Calculations on Ca2PdAu (Amm2) with PET-OMAD-S (machine-learned potential) yield a volume of 23 Å³ per atom.